DFT results

## Zn4Cu3PdLa2 (P-4m2)
r2SCAN results
unscreened Drude plasma frequency ħω_p: 4.02 eV
lowest bare plasma energy over all polarisations: 3.13 eV
lowest plasmon energy ħω_pl: 11.83 eV
plasmonic FOM (−Re ε/Im ε) at 633 nm: 1.0
percentage of solar radiation absorbed by an opaque slab: 30 %
T_lum (film thickness 10 nm): 34 %

## PtCoMn2N (P4/mmm)
r2SCAN results
unscreened Drude plasma frequency ħω_p: 2.33 eV
lowest plasmon energy ħω_pl: 9.74 eV
percentage of solar radiation absorbed by an opaque slab: 45 %
T_lum (film thickness 10 nm): 21 %
avg. Im ε_inter for λ from 800 to 2500 nm: 34

## RuNbTa6 (I4/mmm)
r2SCAN results
unscreened Drude plasma frequency ħω_p: 6.05 eV
lowest bare plasma energy over all polarisations: 4.77 eV
plasmonic FOM (−Re ε/Im ε) at 633 nm: 0.10
percentage of solar radiation absorbed by an opaque slab: 35 %
T_lum (film thickness 10 nm): 19 %
avg. Im ε_inter for λ from 800 to 2500 nm: 42

## Co3NiSi8 (Pm-3m)
r2SCAN results
unscreened Drude plasma frequency ħω_p: 5.96 eV
lowest plasmon energy ħω_pl: 21.12 eV
percentage of solar radiation absorbed by an opaque slab: 45 %
T_lum (film thickness 10 nm): 52 %
avg. Im ε_inter for λ from 800 to 2500 nm: 12

## Zn4ZrSr (P6/mmm)
r2SCAN results
unscreened Drude plasma frequency ħω_p: 3.52 eV
lowest bare plasma energy over all polarisations: 2.08 eV
lowest plasmon energy ħω_pl: 12.12 eV
percentage of solar radiation absorbed by an opaque slab: 47 %
T_lum (film thickness 10 nm): 21 %
hyperbolic bandwidth: 0.04 eV

## Al7Zn4Y3 (C2/m)
r2SCAN results
unscreened Drude plasma frequency ħω_p: 4.17 eV
lowest bare plasma energy over all polarisations: 3.42 eV
lowest plasmon energy ħω_pl: 14.47 eV
percentage of solar radiation absorbed by an opaque slab: 39 %
T_lum (film thickness 10 nm): 16 %
hyperbolic bandwidth: 0.00 eV

## Zn2IrNi (P4/mmm)
r2SCAN results
unscreened Drude plasma frequency ħω_p: 5.55 eV
lowest bare plasma energy over all polarisations: 5.07 eV
plasmonic FOM (−Re ε/Im ε) at 633 nm: 0.16
percentage of solar radiation absorbed by an opaque slab: 39 %
T_lum (film thickness 10 nm): 22 %
avg. Im ε_inter for λ from 800 to 2500 nm: 25

## SnGaAu4 (Cmc21)
r2SCAN results
unscreened Drude plasma frequency ħω_p: 5.76 eV
lowest bare plasma energy over all polarisations: 5.47 eV
lowest plasmon energy ħω_pl: 10.77 eV
plasmonic FOM (−Re ε/Im ε) at 633 nm: 1.3
percentage of solar radiation absorbed by an opaque slab: 21 %
T_lum (film thickness 10 nm): 22 %

## Ag5Pt5Ca2 (Pmmm)
r2SCAN results
unscreened Drude plasma frequency ħω_p: 4.53 eV
lowest bare plasma energy over all polarisations: 4.12 eV
plasmonic FOM (−Re ε/Im ε) at 633 nm: 0.27
percentage of solar radiation absorbed by an opaque slab: 40 %
T_lum (film thickness 10 nm): 24 %
hyperbolic bandwidth: 0.00 eV

## NiFeP (P4/nmm)
r2SCAN results
unscreened Drude plasma frequency ħω_p: 3.00 eV
lowest bare plasma energy over all polarisations: 2.31 eV
lowest plasmon energy ħω_pl: 20.36 eV
percentage of solar radiation absorbed by an opaque slab: 46 %
T_lum (film thickness 10 nm): 23 %
hyperbolic bandwidth: 0.00 eV

## ordered Hf1.5Zr0.5Pd (P4mm)
r2SCAN results
unscreened Drude plasma frequency ħω_p: 4.45 eV
lowest bare plasma energy over all polarisations: 3.91 eV
lowest plasmon energy ħω_pl: 12.79 eV
plasmonic FOM (−Re ε/Im ε) at 633 nm: 0.08
percentage of solar radiation absorbed by an opaque slab: 41 %
T_lum (film thickness 10 nm): 19 %

## YLaB12 (P4/mmm)
r2SCAN results
unscreened Drude plasma frequency ħω_p: 5.79 eV
lowest bare plasma energy over all polarisations: 5.62 eV
lowest plasmon energy ħω_pl: 1.83 eV
photon-energy span of the clear window above the plasmon: 0.18 eV
percentage of solar radiation absorbed by an opaque slab: 44 %
T_lum (film thickness 10 nm): 74 %

## MgPd4 (I4/m)
r2SCAN results
unscreened Drude plasma frequency ħω_p: 3.17 eV
lowest bare plasma energy over all polarisations: 3.05 eV
plasmonic FOM (−Re ε/Im ε) at 633 nm: 0.44
percentage of solar radiation absorbed by an opaque slab: 36 %
T_lum (film thickness 10 nm): 24 %
hyperbolic bandwidth: 0.00 eV

## CaSc3Al8 (R3m)
r2SCAN results
unscreened Drude plasma frequency ħω_p: 3.58 eV
lowest bare plasma energy over all polarisations: 3.32 eV
lowest plasmon energy ħω_pl: 14.58 eV
percentage of solar radiation absorbed by an opaque slab: 40 %
T_lum (film thickness 10 nm): 16 %
hyperbolic bandwidth: 0.00 eV

## MgPd6As (P4/mmm)
r2SCAN results
unscreened Drude plasma frequency ħω_p: 4.08 eV
lowest bare plasma energy over all polarisations: 3.93 eV
plasmonic FOM (−Re ε/Im ε) at 633 nm: 0.14
percentage of solar radiation absorbed by an opaque slab: 37 %
T_lum (film thickness 10 nm): 15 %
hyperbolic bandwidth: 0.00 eV

## CuBaGe (P213)
r2SCAN results
unscreened Drude plasma frequency ħω_p: 1.88 eV
lowest plasmon energy ħω_pl: 0.99 eV
photon-energy span of the clear window above the plasmon: 0.00 eV
percentage of solar radiation absorbed by an opaque slab: 52 %
T_lum (film thickness 10 nm): 26 %
avg. Im ε_inter for λ from 800 to 2500 nm: 21

## Ga2RhLaSi (Imm2)
r2SCAN results
unscreened Drude plasma frequency ħω_p: 3.82 eV
lowest bare plasma energy over all polarisations: 3.66 eV
lowest plasmon energy ħω_pl: 14.70 eV
percentage of solar radiation absorbed by an opaque slab: 45 %
T_lum (film thickness 10 nm): 21 %
hyperbolic bandwidth: 0.00 eV

## Co9FeCr2 (P4/mmm)
r2SCAN results
unscreened Drude plasma frequency ħω_p: 3.83 eV
lowest bare plasma energy over all polarisations: 3.52 eV
lowest plasmon energy ħω_pl: 11.88 eV
plasmonic FOM (−Re ε/Im ε) at 633 nm: 0.28
percentage of solar radiation absorbed by an opaque slab: 33 %
T_lum (film thickness 10 nm): 14 %

## La2PdPt4Si3 (P-4m2)
r2SCAN results
unscreened Drude plasma frequency ħω_p: 4.23 eV
lowest bare plasma energy over all polarisations: 2.61 eV
lowest plasmon energy ħω_pl: 14.73 eV
percentage of solar radiation absorbed by an opaque slab: 44 %
T_lum (film thickness 10 nm): 30 %
hyperbolic bandwidth: 0.00 eV

## Co4ZrSc (F-43m)
r2SCAN results
unscreened Drude plasma frequency ħω_p: 3.50 eV
lowest plasmon energy ħω_pl: 9.73 eV
plasmonic FOM (−Re ε/Im ε) at 633 nm: 0.09
percentage of solar radiation absorbed by an opaque slab: 38 %
T_lum (film thickness 10 nm): 16 %
avg. Im ε_inter for λ from 800 to 2500 nm: 47

## SnNi12B5 (Immm)
r2SCAN results
unscreened Drude plasma frequency ħω_p: 2.82 eV
lowest bare plasma energy over all polarisations: 2.58 eV
lowest plasmon energy ħω_pl: 18.24 eV
plasmonic FOM (−Re ε/Im ε) at 633 nm: 0.33
percentage of solar radiation absorbed by an opaque slab: 37 %
T_lum (film thickness 10 nm): 25 %

## Hf4NiAuP2 (Pm)
r2SCAN results
unscreened Drude plasma frequency ħω_p: 2.99 eV
lowest bare plasma energy over all polarisations: 1.82 eV
lowest plasmon energy ħω_pl: 18.49 eV
percentage of solar radiation absorbed by an opaque slab: 50 %
T_lum (film thickness 10 nm): 33 %
hyperbolic bandwidth: 0.00 eV

## Sc2Ru3Zn (R-3m)
r2SCAN results
unscreened Drude plasma frequency ħω_p: 4.21 eV
lowest bare plasma energy over all polarisations: 4.00 eV
lowest plasmon energy ħω_pl: 9.89 eV
plasmonic FOM (−Re ε/Im ε) at 633 nm: 0.29
percentage of solar radiation absorbed by an opaque slab: 35 %
T_lum (film thickness 10 nm): 18 %

## AlZn5Au4 (C2/m)
r2SCAN results
unscreened Drude plasma frequency ħω_p: 7.78 eV
lowest bare plasma energy over all polarisations: 6.89 eV
lowest plasmon energy ħω_pl: 11.73 eV
plasmonic FOM (−Re ε/Im ε) at 633 nm: 1.2
percentage of solar radiation absorbed by an opaque slab: 19 %
T_lum (film thickness 10 nm): 20 %

## PtPd8CaSr2 (R-3m)
r2SCAN results
unscreened Drude plasma frequency ħω_p: 2.90 eV
lowest bare plasma energy over all polarisations: 2.22 eV
lowest plasmon energy ħω_pl: 8.87 eV
plasmonic FOM (−Re ε/Im ε) at 633 nm: 0.34
percentage of solar radiation absorbed by an opaque slab: 39 %
T_lum (film thickness 10 nm): 28 %

## ZnCuRh2 (P4/mmm)
r2SCAN results
unscreened Drude plasma frequency ħω_p: 6.09 eV
lowest bare plasma energy over all polarisations: 5.99 eV
lowest plasmon energy ħω_pl: 19.10 eV
plasmonic FOM (−Re ε/Im ε) at 633 nm: 0.39
percentage of solar radiation absorbed by an opaque slab: 32 %
T_lum (film thickness 10 nm): 27 %

## Zn2Rh5Cr (I4/mmm)
r2SCAN results
unscreened Drude plasma frequency ħω_p: 4.53 eV
lowest bare plasma energy over all polarisations: 4.01 eV
lowest plasmon energy ħω_pl: 21.70 eV
plasmonic FOM (−Re ε/Im ε) at 633 nm: 0.35
percentage of solar radiation absorbed by an opaque slab: 29 %
T_lum (film thickness 10 nm): 12 %

## Ga3NiCa4 (Pmm2)
r2SCAN results
unscreened Drude plasma frequency ħω_p: 3.38 eV
lowest bare plasma energy over all polarisations: 1.65 eV
lowest plasmon energy ħω_pl: 11.87 eV
plasmonic FOM (−Re ε/Im ε) at 633 nm: 0.49
percentage of solar radiation absorbed by an opaque slab: 40 %
T_lum (film thickness 10 nm): 39 %

## Zn2MgLa3 (P4/mmm)
r2SCAN results
unscreened Drude plasma frequency ħω_p: 3.38 eV
lowest bare plasma energy over all polarisations: 3.29 eV
lowest plasmon energy ħω_pl: 11.31 eV
plasmonic FOM (−Re ε/Im ε) at 633 nm: 0.28
percentage of solar radiation absorbed by an opaque slab: 37 %
T_lum (film thickness 10 nm): 23 %

## Ga3RuTb (Pm-3m)
r2SCAN results
unscreened Drude plasma frequency ħω_p: 3.45 eV
lowest plasmon energy ħω_pl: 16.02 eV
percentage of solar radiation absorbed by an opaque slab: 46 %
T_lum (film thickness 10 nm): 20 %
avg. Im ε_inter for λ from 800 to 2500 nm: 23

## NiBaSi (P4/nmm)
r²SCAN+rVV10 results
unscreened Drude plasma frequency ħω_p: 3.75 eV
lowest bare plasma energy over all polarisations: 1.90 eV
lowest plasmon energy ħω_pl: 10.48 eV
plasmonic FOM (−Re ε/Im ε) at 633 nm: 0.12
percentage of solar radiation absorbed by an opaque slab: 49 %
T_lum (film thickness 10 nm): 47 %

## Pt2Pd2Ca2As3 (I-4m2)
r2SCAN results
unscreened Drude plasma frequency ħω_p: 3.38 eV
lowest bare plasma energy over all polarisations: 2.12 eV
lowest plasmon energy ħω_pl: 14.14 eV
plasmonic FOM (−Re ε/Im ε) at 633 nm: 0.02
percentage of solar radiation absorbed by an opaque slab: 48 %
T_lum (film thickness 10 nm): 32 %